1. orthorhombic (H3O)HSO4 (P2_12_12_1, no. 19): r2SCAN+rVV10 mean Bader basin volume (H) 1.3 Å³, mean Bader basin volume (S) 3.5 Å³, mean Bader basin volume (O) 15.7 Å³
2. hexagonal Ti2NbAlB8 (P6/mmm, no. 191): r2SCAN calculated band gap 0.00 eV